Calculations on the etch step Br2(g) → Br (held as an anion, near the surface but with no covalent bond to it) + Br (on a further Si and its neighbour Si), with the surface's Si-Si parted (the first reaction of Br2 near the Si-Si chain bond of (*Si)(*SiH)2SiBr) on slab of Si(110) whose top-layer atoms are each capped with one H (computational cell spanning 1.25 nm² in the surface plane) with HSE06-D3(BJ)//r2SCAN+rVV10 with a ωB97M-V cluster correction (remark: not checked against measurements) yield an energy change on adsorption of the intact reactant (negative if bound) of -0.33 eV and a product energy relative to the separated reactants of 0.37 eV.
Calculations on the reaction O-H* + Zr(NMe2)4 → O-Zr(NMe2)3* + HNMe2 (first ligand exchange) on SiO2 (amorphous, OH coverage 4.1 nm⁻²) (calculated in a cell of 1.45 square nanometers) with rev-vdW-DF2//r2SCAN+rVV10 (remark: not checked against measurements; one patch of a glass that a learned potential made) yield an energy change on reactant adsorption (adsorbed minus separated) of -0.99 eV and a reaction energy at the best site found, after byproduct desorption and relative to the separated reactants of -1.82 eV.